First-principles data

formula	symmetry	case	functional	result
MgZn3S2Se2	P3m1	-	PET-OMAD-S (machine-learned potential)	formation energy from the elements -0.86 eV/atom
ordered MoSe0.5S1.5	-	2D sheet, +2.4% uniaxial strain along a shortest lattice vector	GFN1-xTB (tight binding)	theoretical minimum direct energy gap 1.290 eV